Relaxed structures from a DFT study of these cases:
- a 2-atom Pd cluster on Si(100)-(2×1), with one H on each dimer atom
- a single Pd adatom on Si(100)-(2×1), with one H on each dimer atom
- a 3-atom Pd cluster on Si(100)-(2×1), with one H on each dimer atom

They can include metastable forms and reference structures, such as a clean host or a free molecule. Learned potentials proposed many of the starting structures, and made any amorphous part.

A slab (H24PdSi56), relaxed in r2SCAN+rVV10 with the first 32 atoms held:
81
Lattice="10.8715 0 0 0 10.8715 0 0 0 28.8" pbc="T T F"
H 0.804 0.807 2.006
H 6.238 0.805 2
H 1.911 1.913 2.006
H 7.349 1.916 2
H 3.522 3.525 2.006
H 8.956 3.523 2
H 4.629 4.631 2.006
H 10.066 4.633 2
H 0.802 6.241 2
H 6.24 6.243 2.006
H 7.347 7.349 2.006
H 1.913 7.351 2
H 3.52 8.959 2
H 8.958 8.961 2.006
H 4.631 10.069 2
H 10.064 10.067 2.006
Si -0.001 0.001 2.928
Si 5.434 0.001 2.928
Si 2.716 2.719 2.928
Si 8.152 2.719 2.928
Si -0.001 5.437 2.928
Si 5.434 5.437 2.928
Si 2.716 8.155 2.928
Si 8.152 8.155 2.928
Si 4.076 1.36 4.287
Si 9.511 1.36 4.287
Si 1.358 4.078 4.287
Si 6.793 4.078 4.287
Si 4.076 6.796 4.287
Si 9.511 6.796 4.287
Si 1.358 9.514 4.287
Si 6.793 9.514 4.287
Si 8.141 0.013 5.635
Si 5.459 2.698 5.639
Si 10.842 2.747 5.648
Si 2.705 5.448 5.635
Si 0.019 8.13 5.638
Si 5.408 8.182 5.65
Si 2.731 10.859 5.648
Si 8.167 5.422 5.654
Si 1.351 1.366 6.925
Si 4.084 4.078 6.923
Si 6.784 6.805 6.94
Si 9.512 9.505 6.923
Si 6.831 1.378 7.054
Si 9.507 4.082 7.093
Si 1.34 6.759 7.054
Si 4.069 9.52 7.077
Si 10.86 0.003 8.234
Si 2.715 2.729 8.235
Si 5.436 5.429 8.254
Si 8.161 8.153 8.254
Si 5.476 0.067 8.453
Si 8.163 2.712 8.495
Si 0.006 5.427 8.495
Si 2.651 8.114 8.453
Si 9.597 1.279 9.741
Si 4.018 1.458 9.713
Si 1.439 3.992 9.741
Si 6.718 4.133 9.73
Si 9.457 6.872 9.73
Pd 4.541 9.049 9.696
Si 1.26 9.572 9.713
Si 4.131 6.648 9.768
Si 6.941 9.458 9.768
Si 2.237 0.481 10.92
Si 0.527 2.191 10.941
Si 7.676 5.913 10.921
Si 4.929 3.223 10.971
Si 3.203 4.9 11.003
Si 5.987 7.602 11.046
Si 10.367 8.661 10.971
Si 8.69 10.386 11.003
H 2.612 0.105 12.316
H 0.164 2.554 12.344
H 8.038 5.551 12.324
H 5.321 2.818 12.353
H 2.815 5.27 12.395
H 10.771 8.268 12.353
H 8.319 10.775 12.395
H 5.707 7.882 12.484

A slab (H24PdSi56), relaxed in r2SCAN+rVV10 with the first 32 atoms held:
81
Lattice="10.8715 0 0 0 10.8715 0 0 0 28.8" pbc="T T F"
H 0.804 0.807 2.006
H 6.238 0.805 2
H 1.911 1.913 2.006
H 7.349 1.916 2
H 3.522 3.525 2.006
H 8.956 3.523 2
H 4.629 4.631 2.006
H 10.066 4.633 2
H 0.802 6.241 2
H 6.24 6.243 2.006
H 7.347 7.349 2.006
H 1.913 7.351 2
H 3.52 8.959 2
H 8.958 8.961 2.006
H 4.631 10.069 2
H 10.064 10.067 2.006
Si -0.001 0.001 2.928
Si 5.434 0.001 2.928
Si 2.716 2.719 2.928
Si 8.152 2.719 2.928
Si -0.001 5.437 2.928
Si 5.434 5.437 2.928
Si 2.716 8.155 2.928
Si 8.152 8.155 2.928
Si 4.076 1.36 4.287
Si 9.511 1.36 4.287
Si 1.358 4.078 4.287
Si 6.793 4.078 4.287
Si 4.076 6.796 4.287
Si 9.511 6.796 4.287
Si 1.358 9.514 4.287
Si 6.793 9.514 4.287
Si 8.139 0.015 5.648
Si 10.849 2.744 5.638
Si 8.164 5.425 5.635
Si 0.027 8.127 5.648
Si 5.41 8.176 5.638
Si 2.728 10.861 5.635
Si 5.462 2.692 5.65
Si 2.702 5.452 5.655
Si 1.357 1.369 6.922
Si 4.085 4.069 6.94
Si 6.785 6.797 6.922
Si 9.518 9.507 6.925
Si 6.8 1.354 7.078
Si 9.529 4.115 7.054
Si 1.361 6.792 7.094
Si 4.039 9.496 7.054
Si 0.009 0 8.234
Si 8.154 8.145 8.234
Si 2.708 2.72 8.254
Si 5.433 5.446 8.254
Si 8.219 2.76 8.456
Si 10.862 5.447 8.494
Si 2.706 8.163 8.494
Si 5.393 10.806 8.456
Si 9.61 1.302 9.714
Pd 6.316 1.838 9.691
Si 1.411 4.002 9.729
Si 4.151 6.742 9.729
Si 9.43 6.881 9.74
Si 6.852 9.416 9.714
Si 1.272 9.595 9.74
Si 3.925 1.414 9.768
Si 6.739 4.229 9.768
Si 3.192 4.962 10.919
Si 10.342 8.683 10.94
Si 8.633 10.393 10.921
Si 2.179 0.486 11.004
Si 0.503 2.213 10.971
Si 4.88 3.274 11.049
Si 7.668 5.975 11.004
Si 5.941 7.651 10.97
H 2.831 5.323 12.322
H 10.704 8.322 12.342
H 8.258 10.767 12.317
H 2.549 0.099 12.396
H 0.099 2.603 12.353
H 8.055 5.605 12.396
H 5.55 8.055 12.353
H 5.159 2.995 12.487

A slab (H24PdSi56), relaxed in PBEsol with the first 32 atoms held:
81
Lattice="10.8715 0 0 0 10.8715 0 0 0 28.8" pbc="T T F"
H 0.804 0.807 2.006
H 6.238 0.805 2
H 1.911 1.913 2.006
H 7.349 1.916 2
H 3.522 3.525 2.006
H 8.956 3.523 2
H 4.629 4.631 2.006
H 10.066 4.633 2
H 0.802 6.241 2
H 6.24 6.243 2.006
H 7.347 7.349 2.006
H 1.913 7.351 2
H 3.52 8.959 2
H 8.958 8.961 2.006
H 4.631 10.069 2
H 10.064 10.067 2.006
Si -0.001 0.001 2.928
Si 5.434 0.001 2.928
Si 2.716 2.719 2.928
Si 8.152 2.719 2.928
Si -0.001 5.437 2.928
Si 5.434 5.437 2.928
Si 2.716 8.155 2.928
Si 8.152 8.155 2.928
Si 4.076 1.36 4.287
Si 9.511 1.36 4.287
Si 1.358 4.078 4.287
Si 6.793 4.078 4.287
Si 4.076 6.796 4.287
Si 9.511 6.796 4.287
Si 1.358 9.514 4.287
Si 6.793 9.514 4.287
Si 8.142 0.013 5.631
Si 5.46 2.697 5.635
Si 10.84 2.749 5.645
Si 2.705 5.447 5.631
Si 0.02 8.129 5.635
Si 5.405 8.184 5.646
Si 2.731 10.859 5.645
Si 8.167 5.422 5.651
Si 1.35 1.367 6.919
Si 4.085 4.077 6.916
Si 6.783 6.806 6.932
Si 9.513 9.505 6.916
Si 6.836 1.382 7.045
Si 1.336 6.753 7.045
Si 9.506 4.083 7.089
Si 4.069 9.52 7.074
Si 10.861 0.002 8.227
Si 2.716 2.728 8.228
Si 5.435 5.43 8.244
Si 8.159 8.154 8.244
Si 5.481 0.072 8.441
Si 2.646 8.109 8.441
Si 8.164 2.713 8.488
Si 0.005 5.426 8.488
Si 9.598 1.279 9.729
Si 4.022 1.455 9.701
Si 1.439 3.992 9.729
Si 6.716 4.134 9.717
Si 9.455 6.873 9.717
Pd 4.537 9.052 9.663
Si 1.263 9.567 9.701
Si 4.125 6.651 9.75
Si 6.938 9.464 9.75
Si 2.242 0.476 10.899
Si 0.536 2.182 10.921
Si 7.665 5.924 10.897
Si 4.924 3.229 10.952
Si 3.203 4.899 10.984
Si 5.98 7.609 11.018
Si 10.36 8.665 10.952
Si 8.691 10.386 10.984
H 2.609 0.109 12.311
H 0.178 2.54 12.338
H 5.315 2.83 12.349
H 8.018 5.572 12.318
H 10.759 8.274 12.349
H 2.819 5.267 12.391
H 8.322 10.77 12.391
H 5.703 7.886 12.471

A slab (H24PdSi56), relaxed in rev-vdW-DF2 with the first 32 atoms held:
81
Lattice="10.8715 0 0 0 10.8715 0 0 0 28.8" pbc="T T F"
H 0.804 0.807 2.006
H 6.238 0.805 2
H 1.911 1.913 2.006
H 7.349 1.916 2
H 3.522 3.525 2.006
H 8.956 3.523 2
H 4.629 4.631 2.006
H 10.066 4.633 2
H 0.802 6.241 2
H 6.24 6.243 2.006
H 7.347 7.349 2.006
H 1.913 7.351 2
H 3.52 8.959 2
H 8.958 8.961 2.006
H 4.631 10.069 2
H 10.064 10.067 2.006
Si -0.001 0.001 2.928
Si 5.434 0.001 2.928
Si 2.716 2.719 2.928
Si 8.152 2.719 2.928
Si -0.001 5.437 2.928
Si 5.434 5.437 2.928
Si 2.716 8.155 2.928
Si 8.152 8.155 2.928
Si 4.076 1.36 4.287
Si 9.511 1.36 4.287
Si 1.358 4.078 4.287
Si 6.793 4.078 4.287
Si 4.076 6.796 4.287
Si 9.511 6.796 4.287
Si 1.358 9.514 4.287
Si 6.793 9.514 4.287
Si 8.142 0.011 5.647
Si 2.707 5.447 5.647
Si 2.729 10.86 5.65
Si 5.459 2.699 5.652
Si 10.843 2.746 5.657
Si 8.167 5.422 5.664
Si 0.019 8.13 5.651
Si 5.408 8.181 5.659
Si 1.353 1.365 6.941
Si 4.086 4.08 6.948
Si 9.51 9.503 6.948
Si 6.784 6.805 6.959
Si 6.83 1.375 7.073
Si 9.508 4.081 7.109
Si 1.343 6.76 7.073
Si 4.066 9.523 7.087
Si 10.868 -0.001 8.263
Si 2.718 2.722 8.263
Si 5.44 5.434 8.289
Si 8.155 8.149 8.289
Si 5.474 0.042 8.473
Si 8.166 2.707 8.518
Si 0.011 5.423 8.517
Si 2.676 8.115 8.473
Si 4.025 1.442 9.746
Si 1.276 9.563 9.746
Si 9.6 1.276 9.775
Si 1.441 3.989 9.775
Si 6.724 4.127 9.765
Si 4.138 6.658 9.814
Si 9.462 6.865 9.765
Si 6.931 9.45 9.814
Pd 4.499 9.091 9.855
Si 2.244 0.473 10.969
Si 0.527 2.191 10.987
Si 4.936 3.212 11.012
Si 3.205 4.898 11.044
Si 7.694 5.895 10.972
Si 10.378 8.653 11.012
Si 8.691 10.383 11.043
Si 5.999 7.589 11.111
H 2.622 0.096 12.374
H 0.158 2.559 12.397
H 5.334 2.803 12.402
H 2.812 5.269 12.445
H 8.067 5.521 12.38
H 10.787 8.255 12.402
H 8.32 10.777 12.445
H 5.726 7.861 12.562

A slab (H24Pd2Si56), relaxed in r2SCAN+rVV10 with the first 32 atoms held:
82
Lattice="10.8715 0 0 0 10.8715 0 0 0 28.8" pbc="T T F"
H 0.804 0.807 2.006
H 6.238 0.805 2
H 1.911 1.913 2.006
H 7.349 1.916 2
H 3.522 3.525 2.006
H 8.956 3.523 2
H 4.629 4.631 2.006
H 10.066 4.633 2
H 0.802 6.241 2
H 6.24 6.243 2.006
H 7.347 7.349 2.006
H 1.913 7.351 2
H 3.52 8.959 2
H 8.958 8.961 2.006
H 4.631 10.069 2
H 10.064 10.067 2.006
Si -0.001 0.001 2.928
Si 5.434 0.001 2.928
Si 2.716 2.719 2.928
Si 8.152 2.719 2.928
Si -0.001 5.437 2.928
Si 5.434 5.437 2.928
Si 2.716 8.155 2.928
Si 8.152 8.155 2.928
Si 4.076 1.36 4.287
Si 9.511 1.36 4.287
Si 1.358 4.078 4.287
Si 6.793 4.078 4.287
Si 4.076 6.796 4.287
Si 9.511 6.796 4.287
Si 1.358 9.514 4.287
Si 6.793 9.514 4.287
Si 8.139 0.021 5.645
Si 5.446 2.717 5.641
Si 10.856 2.73 5.64
Si 8.177 5.414 5.649
Si 5.43 8.158 5.626
Si 2.732 10.849 5.629
Si 2.69 5.464 5.653
Si 0.011 8.139 5.665
Si 1.349 1.341 6.927
Si 4.061 4.077 6.941
Si 6.794 6.79 6.936
Si 6.836 1.409 7.044
Si 4.072 9.482 7.016
Si 9.488 9.51 6.965
Si 9.547 4.089 7.072
Si 1.364 6.803 7.102
Si 2.662 2.734 8.247
Si 5.433 5.437 8.249
Si 5.34 0.095 8.297
Si 8.131 8.135 8.29
Si 0.009 10.856 8.267
Si 8.198 2.768 8.487
Si 0.005 5.436 8.499
Si 2.762 8.16 8.485
Pd 7.268 0.807 9.687
Si 3.994 1.505 9.713
Si 6.738 4.169 9.73
Si 9.447 6.848 9.749
Si 1.336 9.579 9.73
Si 9.659 1.272 9.794
Si 1.42 4.012 9.759
Si 4.168 6.718 9.753
Si 6.963 9.311 9.938
Pd 4.805 10.198 10.428
Si 4.936 3.262 10.95
Si 10.471 8.593 10.948
Si 2.24 0.491 10.985
Si 0.54 2.226 11.008
Si 3.216 4.947 10.954
Si 7.682 5.899 10.994
Si 5.922 7.552 11.091
Si 8.793 10.284 11.12
H 5.301 2.85 12.338
H 2.841 5.329 12.348
H 0.003 8.187 12.328
H 2.559 0.116 12.4
H 0.186 2.588 12.412
H 8.084 5.473 12.368
H 5.53 7.803 12.511
H 8.527 10.604 12.552

A slab (H24Pd2Si56), relaxed in r2SCAN+rVV10 with the first 32 atoms held:
82
Lattice="10.8715 0 0 0 10.8715 0 0 0 28.8" pbc="T T F"
H 0.804 0.807 2.006
H 6.238 0.805 2
H 1.911 1.913 2.006
H 7.349 1.916 2
H 3.522 3.525 2.006
H 8.956 3.523 2
H 4.629 4.631 2.006
H 10.066 4.633 2
H 0.802 6.241 2
H 6.24 6.243 2.006
H 7.347 7.349 2.006
H 1.913 7.351 2
H 3.52 8.959 2
H 8.958 8.961 2.006
H 4.631 10.069 2
H 10.064 10.067 2.006
Si -0.001 0.001 2.928
Si 5.434 0.001 2.928
Si 2.716 2.719 2.928
Si 8.152 2.719 2.928
Si -0.001 5.437 2.928
Si 5.434 5.437 2.928
Si 2.716 8.155 2.928
Si 8.152 8.155 2.928
Si 4.076 1.36 4.287
Si 9.511 1.36 4.287
Si 1.358 4.078 4.287
Si 6.793 4.078 4.287
Si 4.076 6.796 4.287
Si 9.511 6.796 4.287
Si 1.358 9.514 4.287
Si 6.793 9.514 4.287
Si 10.867 2.722 5.626
Si 8.168 5.412 5.627
Si 2.704 5.455 5.645
Si 0.011 8.151 5.643
Si 5.42 8.166 5.639
Si 2.742 10.85 5.649
Si 8.126 0.028 5.652
Si 5.447 2.703 5.667
Si 1.359 1.354 6.937
Si 6.784 6.777 6.924
Si 9.497 9.513 6.941
Si 9.508 4.047 7.015
Si 4.051 4.073 6.968
Si 1.402 6.842 7.043
Si 6.801 1.367 7.104
Si 4.111 9.524 7.072
Si 8.088 8.177 8.244
Si 10.87 0 8.25
Si 2.691 2.699 8.297
Si 5.448 5.419 8.264
Si 10.756 5.549 8.293
Si 5.439 0.002 8.499
Si 8.201 2.724 8.485
Si 2.765 8.201 8.487
Si 6.774 4.143 9.728
Pd 1.841 6.213 9.658
Si 9.419 6.949 9.707
Si 1.304 9.6 9.729
Si 9.606 1.28 9.755
Si 4.012 1.411 9.751
Si 4.224 6.707 9.789
Si 6.851 9.451 9.761
Si 1.535 3.858 9.968
Pd 10.262 4.77 10.428
Si 5.041 3.156 10.949
Si 10.37 8.696 10.946
Si 2.253 0.45 10.998
Si 7.674 5.929 10.98
Si 5.973 7.663 11.008
Si 8.65 10.381 10.953
Si 0.49 2.096 11.103
Si 3.365 4.849 11.125
H 5.447 2.749 12.328
H 10.732 8.277 12.333
H 8.278 10.764 12.348
H 2.66 0.017 12.368
H 8.002 5.557 12.394
H 5.617 8.022 12.412
H 0.094 2.344 12.522
H 3.108 5.181 12.556

A slab (H24Pd2Si56), relaxed in PBEsol with the first 32 atoms held:
82
Lattice="10.8715 0 0 0 10.8715 0 0 0 28.8" pbc="T T F"
H 0.804 0.807 2.006
H 6.238 0.805 2
H 1.911 1.913 2.006
H 7.349 1.916 2
H 3.522 3.525 2.006
H 8.956 3.523 2
H 4.629 4.631 2.006
H 10.066 4.633 2
H 0.802 6.241 2
H 6.24 6.243 2.006
H 7.347 7.349 2.006
H 1.913 7.351 2
H 3.52 8.959 2
H 8.958 8.961 2.006
H 4.631 10.069 2
H 10.064 10.067 2.006
Si -0.001 0.001 2.928
Si 5.434 0.001 2.928
Si 2.716 2.719 2.928
Si 8.152 2.719 2.928
Si -0.001 5.437 2.928
Si 5.434 5.437 2.928
Si 2.716 8.155 2.928
Si 8.152 8.155 2.928
Si 4.076 1.36 4.287
Si 9.511 1.36 4.287
Si 1.358 4.078 4.287
Si 6.793 4.078 4.287
Si 4.076 6.796 4.287
Si 9.511 6.796 4.287
Si 1.358 9.514 4.287
Si 6.793 9.514 4.287
Si 8.139 0.023 5.64
Si 5.449 2.715 5.645
Si 10.856 2.731 5.637
Si 8.178 5.414 5.644
Si 5.429 8.157 5.619
Si 2.731 10.85 5.623
Si 2.688 5.464 5.652
Si 0.011 8.138 5.662
Si 1.348 1.339 6.921
Si 4.059 4.075 6.939
Si 6.79 6.787 6.925
Si 6.851 1.417 7.038
Si 4.064 9.476 7
Si 9.486 9.511 6.957
Si 9.553 4.098 7.064
Si 1.361 6.804 7.099
Si 2.661 2.729 8.244
Si 5.428 5.442 8.244
Si 5.34 0.093 8.265
Si 8.122 8.138 8.274
Si 0.005 10.858 8.259
Si 8.208 2.788 8.486
Si 0.002 5.442 8.498
Si 2.755 8.165 8.476
Pd 7.25 0.828 9.637
Si 4.012 1.506 9.701
Si 6.741 4.186 9.724
Si 4.155 6.725 9.74
Si 9.436 6.861 9.739
Si 1.332 9.582 9.721
Si 9.657 1.286 9.777
Si 1.419 4.011 9.751
Si 6.939 9.332 9.895
Pd 4.755 10.169 10.374
Si 4.943 3.269 10.934
Si 3.22 4.942 10.934
Si 10.445 8.618 10.925
Si 2.256 0.481 10.972
Si 0.555 2.215 10.99
Si 7.658 5.938 10.979
Si 5.892 7.585 11.069
Si 8.769 10.309 11.081
H 5.301 2.863 12.336
H 2.849 5.32 12.343
H 10.83 8.225 12.327
H 2.536 0.12 12.41
H 0.207 2.569 12.411
H 8.051 5.522 12.371
H 5.514 7.827 12.506
H 8.5 10.622 12.526

A slab (H24Pd2Si56), relaxed in rev-vdW-DF2 with the first 32 atoms held:
82
Lattice="10.8715 0 0 0 10.8715 0 0 0 28.8" pbc="T T F"
H 0.804 0.807 2.006
H 6.238 0.805 2
H 1.911 1.913 2.006
H 7.349 1.916 2
H 3.522 3.525 2.006
H 8.956 3.523 2
H 4.629 4.631 2.006
H 10.066 4.633 2
H 0.802 6.241 2
H 6.24 6.243 2.006
H 7.347 7.349 2.006
H 1.913 7.351 2
H 3.52 8.959 2
H 8.958 8.961 2.006
H 4.631 10.069 2
H 10.064 10.067 2.006
Si -0.001 0.001 2.928
Si 5.434 0.001 2.928
Si 2.716 2.719 2.928
Si 8.152 2.719 2.928
Si -0.001 5.437 2.928
Si 5.434 5.437 2.928
Si 2.716 8.155 2.928
Si 8.152 8.155 2.928
Si 4.076 1.36 4.287
Si 9.511 1.36 4.287
Si 1.358 4.078 4.287
Si 6.793 4.078 4.287
Si 4.076 6.796 4.287
Si 9.511 6.796 4.287
Si 1.358 9.514 4.287
Si 6.793 9.514 4.287
Si 5.444 2.718 5.649
Si 10.856 2.728 5.649
Si 5.433 8.156 5.637
Si 2.732 10.849 5.639
Si 8.141 0.018 5.654
Si 8.177 5.414 5.66
Si 2.692 5.464 5.662
Si 0.011 8.139 5.677
Si 1.344 1.337 6.948
Si 4.06 4.076 6.961
Si 6.794 6.788 6.96
Si 4.075 9.483 7.032
Si 9.486 9.507 6.988
Si 6.84 1.413 7.051
Si 9.55 4.088 7.088
Si 1.37 6.806 7.12
Si 5.332 0.118 8.312
Si 2.65 2.741 8.272
Si 5.435 5.431 8.281
Si 8.129 8.134 8.327
Si 0.009 10.848 8.3
Si 8.2 2.754 8.507
Si 0.007 5.437 8.519
Si 2.774 8.162 8.513
Si 3.988 1.515 9.739
Pd 7.247 0.806 9.766
Si 9.656 1.262 9.835
Si 1.414 4.019 9.796
Si 6.743 4.152 9.763
Si 4.175 6.717 9.794
Si 9.453 6.841 9.784
Si 1.345 9.575 9.768
Si 6.982 9.292 10.011
Pd 4.808 10.188 10.453
Si 2.244 0.49 11.03
Si 0.536 2.231 11.05
Si 4.937 3.256 10.995
Si 3.212 4.949 10.999
Si 7.698 5.874 11.039
Si 10.494 8.572 10.999
Si 5.93 7.528 11.151
Si 8.814 10.27 11.188
H 5.301 2.835 12.391
H 2.831 5.338 12.4
H 8.113 5.437 12.416
H 0.041 8.147 12.379
H 2.551 0.122 12.459
H 0.178 2.596 12.463
H 5.534 7.766 12.581
H 8.551 10.6 12.628

A slab (H24Pd3Si56), relaxed in r2SCAN+rVV10 with the first 32 atoms held:
83
Lattice="10.8715 0 0 0 10.8715 0 0 0 28.8" pbc="T T F"
H 0.804 0.807 2.006
H 6.238 0.805 2
H 1.911 1.913 2.006
H 7.349 1.916 2
H 3.522 3.525 2.006
H 8.956 3.523 2
H 4.629 4.631 2.006
H 10.066 4.633 2
H 0.802 6.241 2
H 6.24 6.243 2.006
H 7.347 7.349 2.006
H 1.913 7.351 2
H 3.52 8.959 2
H 8.958 8.961 2.006
H 4.631 10.069 2
H 10.064 10.067 2.006
Si -0.001 0.001 2.928
Si 5.434 0.001 2.928
Si 2.716 2.719 2.928
Si 8.152 2.719 2.928
Si -0.001 5.437 2.928
Si 5.434 5.437 2.928
Si 2.716 8.155 2.928
Si 8.152 8.155 2.928
Si 4.076 1.36 4.287
Si 9.511 1.36 4.287
Si 1.358 4.078 4.287
Si 6.793 4.078 4.287
Si 4.076 6.796 4.287
Si 9.511 6.796 4.287
Si 1.358 9.514 4.287
Si 6.793 9.514 4.287
Si 2.689 0.024 5.597
Si 5.447 2.721 5.636
Si 10.849 2.736 5.648
Si 8.201 5.394 5.643
Si 5.435 8.159 5.629
Si 8.144 0.005 5.651
Si 2.693 5.463 5.655
Si 0.016 8.136 5.673
Si 1.344 1.363 6.945
Si 4.066 4.078 6.944
Si 6.842 6.758 6.943
Si 6.835 1.407 7.025
Si 3.962 9.521 6.968
Si 9.502 9.503 6.986
Si 9.54 4.074 7.1
Si 1.36 6.787 7.114
Pd 5.863 8.705 8.226
Si 5.241 0.225 8.252
Si 2.658 2.76 8.26
Si 5.463 5.409 8.256
Si 0.034 10.842 8.272
Si 8.215 8.116 8.369
Si 8.184 2.718 8.492
Si -0.001 5.432 8.52
Si 2.755 8.155 8.492
Pd 7.315 0.716 9.727
Si 6.74 4.119 9.739
Si 1.352 9.569 9.747
Si 9.67 1.249 9.785
Si 3.974 1.563 9.753
Si 1.416 4.024 9.774
Si 4.218 6.724 9.76
Si 9.477 6.82 9.832
Si 7.033 9.232 10.276
Pd 4.883 10.293 10.431
Si 2.247 0.493 10.991
Si 0.536 2.224 11.008
Si 4.92 3.298 10.993
Si 3.206 4.98 10.963
Si 7.724 5.792 11.034
Si 10.532 8.572 11.016
Si 5.953 7.41 11.246
Si 8.899 10.303 11.217
H 2.824 5.395 12.346
H 2.574 0.129 12.405
H 0.167 2.577 12.41
H 5.283 2.882 12.38
H 8.156 5.305 12.378
H 0.131 8.176 12.378
H 8.706 10.696 12.642
H 5.516 7.525 12.67

A slab (H24Pd3Si56), relaxed in r2SCAN+rVV10 with the first 32 atoms held:
83
Lattice="10.8715 0 0 0 10.8715 0 0 0 28.8" pbc="T T F"
H 0.804 0.807 2.006
H 6.238 0.805 2
H 1.911 1.913 2.006
H 7.349 1.916 2
H 3.522 3.525 2.006
H 8.956 3.523 2
H 4.629 4.631 2.006
H 10.066 4.633 2
H 0.802 6.241 2
H 6.24 6.243 2.006
H 7.347 7.349 2.006
H 1.913 7.351 2
H 3.52 8.959 2
H 8.958 8.961 2.006
H 4.631 10.069 2
H 10.064 10.067 2.006
Si -0.001 0.001 2.928
Si 5.434 0.001 2.928
Si 2.716 2.719 2.928
Si 8.152 2.719 2.928
Si -0.001 5.437 2.928
Si 5.434 5.437 2.928
Si 2.716 8.155 2.928
Si 8.152 8.155 2.928
Si 4.076 1.36 4.287
Si 9.511 1.36 4.287
Si 1.358 4.078 4.287
Si 6.793 4.078 4.287
Si 4.076 6.796 4.287
Si 9.511 6.796 4.287
Si 1.358 9.514 4.287
Si 6.793 9.514 4.287
Si 0.026 2.697 5.595
Si 8.151 5.433 5.628
Si 5.385 8.198 5.642
Si 2.738 10.856 5.647
Si 8.139 10.87 5.636
Si 5.444 2.715 5.653
Si 2.699 5.457 5.673
Si 0.023 8.13 5.655
Si 1.371 1.357 6.944
Si 6.745 6.837 6.944
Si 9.523 9.515 6.945
Si 6.753 1.312 7.028
Si 4.083 4.09 6.987
Si 9.629 4.071 6.968
Si 1.356 6.805 7.116
Si 4.048 9.518 7.099
Si 8.358 2.488 8.249
Pd 7.711 4.874 8.199
Si 2.681 2.749 8.271
Si 8.127 8.183 8.257
Si 0.058 10.833 8.262
Si 5.366 5.486 8.367
Si 10.833 5.437 8.494
Si 2.716 8.162 8.521
Si 5.404 10.87 8.493
Pd 6.266 2.035 9.689
Si 1.366 4.021 9.748
Si 6.85 9.472 9.74
Si 9.619 1.162 9.761
Si 3.92 1.469 9.781
Si 4.108 6.776 9.838
Si 9.374 6.871 9.762
Si 1.302 9.57 9.776
Si 6.55 4.377 10.266
Pd 8.7 3.32 10.417
Si 2.187 0.495 11.01
Si 0.476 2.225 10.994
Si 3.058 5.017 11.017
Si 5.866 7.802 11.038
Si 10.384 8.616 10.964
Si 8.668 10.296 10.994
Si 4.695 3.289 11.21
Si 7.638 6.186 11.245
H 10.764 8.202 12.348
H 2.559 0.14 12.411
H 0.147 2.589 12.409
H 2.591 5.406 12.381
H 5.436 8.292 12.382
H 8.305 10.709 12.382
H 4.897 2.892 12.633
H 8.073 6.06 12.669

A slab (H24Pd3Si56), relaxed in PBEsol with the first 32 atoms held:
83
Lattice="10.8715 0 0 0 10.8715 0 0 0 28.8" pbc="T T F"
H 0.804 0.807 2.006
H 6.238 0.805 2
H 1.911 1.913 2.006
H 7.349 1.916 2
H 3.522 3.525 2.006
H 8.956 3.523 2
H 4.629 4.631 2.006
H 10.066 4.633 2
H 0.802 6.241 2
H 6.24 6.243 2.006
H 7.347 7.349 2.006
H 1.913 7.351 2
H 3.52 8.959 2
H 8.958 8.961 2.006
H 4.631 10.069 2
H 10.064 10.067 2.006
Si -0.001 0.001 2.928
Si 5.434 0.001 2.928
Si 2.716 2.719 2.928
Si 8.152 2.719 2.928
Si -0.001 5.437 2.928
Si 5.434 5.437 2.928
Si 2.716 8.155 2.928
Si 8.152 8.155 2.928
Si 4.076 1.36 4.287
Si 9.511 1.36 4.287
Si 1.358 4.078 4.287
Si 6.793 4.078 4.287
Si 4.076 6.796 4.287
Si 9.511 6.796 4.287
Si 1.358 9.514 4.287
Si 6.793 9.514 4.287
Si 2.679 0.034 5.587
Si 8.145 0.008 5.644
Si 5.452 2.715 5.642
Si 10.848 2.739 5.644
Si 8.208 5.389 5.634
Si 5.432 8.158 5.624
Si 2.692 5.463 5.653
Si 0.013 8.136 5.673
Si 1.339 1.366 6.943
Si 4.064 4.075 6.94
Si 6.843 6.75 6.924
Si 3.948 9.521 6.939
Si 6.854 1.405 7.03
Si 9.492 9.505 6.98
Si 9.547 4.083 7.094
Si 1.36 6.789 7.11
Si 5.246 0.2 8.222
Si 5.464 5.41 8.246
Pd 5.77 8.602 8.225
Si 2.662 2.755 8.257
Si 0.028 10.842 8.264
Si 8.185 8.126 8.353
Si 8.194 2.738 8.49
Si 10.869 5.441 8.518
Si 2.753 8.163 8.478
Pd 7.291 0.735 9.664
Si 3.998 1.557 9.738
Si 6.745 4.135 9.734
Si 4.219 6.741 9.739
Si 1.351 9.573 9.737
Si 9.674 1.269 9.768
Si 1.419 4.028 9.764
Si 9.461 6.837 9.814
Si 7.02 9.256 10.215
Pd 4.846 10.258 10.378
Si 3.218 4.984 10.936
Si 2.268 0.486 10.972
Si 0.56 2.216 10.99
Si 4.926 3.306 10.974
Si 7.7 5.835 11.017
Si 10.505 8.598 10.987
Si 5.932 7.454 11.223
Si 8.881 10.335 11.17
H 2.842 5.398 12.334
H 2.564 0.128 12.407
H 0.192 2.559 12.408
H 5.279 2.904 12.379
H 8.123 5.363 12.382
H 0.079 8.212 12.373
H 8.666 10.716 12.607
H 5.51 7.568 12.664
